First-principles data

At the DFT (LDA) level, PbSnSeTe (#123) (2 GPa) shows a V/N of 28.1 Å^3/atom.

According to WC, Hf3ZrO8 (P2/m) (at 3 GPa) has a theoretical smallest valence-to-conduction band gap at the same k-point of 3.678 eV.

According to DFT-PBE, Au5Sn (R32) has a ΔHf of -0.05 eV per atom. In experiments on it, the formation enthalpy is -34.8 kJ/mol, or -0.0601 eV/atom (ζ′, hcp).

At the TPSS level, MoCoAl₁₀ (#148) ((0001) in-plane biaxial strain of +2.4%) shows a DOS near EF (about ±0.4 eV) of 0.469 states/eV per atom, a strain energy of 9.812 meV per atom and a mean in-plane stress σ∥ (positive = tensile) of 4.233 GPa.

According to GW (G0W0@PBE), zinc-blende aluminum phosphide (ε_[110] = -1.6%, uniaxial) has a theoretical smallest valence-to-conduction band gap at the same k-point of 4.075 eV. In experiments on unstrained AlP (cubic, F-43m), the smallest direct gap is 3.6 eV (4.2 K, at Γ point).

At the DFT-PBE level, Li₂H₂SbCl (#6) shows a crystallographic density Dx of 2.514 g/cm^3, a mean nearest-neighbour (NN) spacing of 2.033 angstrom, a length of lattice vector a of 4.783 angstrom, a b-axis lattice constant of 4.033 angstrom, a lattice constant c of 5.928 angstrom and a conventional-cell β of 91.24 degrees.

According to GFN1-xTB (tight binding), ordered AlP₀.₅As₀.₂₅Sb₀.₂₅ (#8) (ε_[010] = -1.5%, uniaxial) has a V/N of 22.0 Å^3/atom.

At the DFT-PBE level, a sheet of tungsten diselenide (lattice fixed to that of WS₂) shows an ionization potential of 4.94 eV.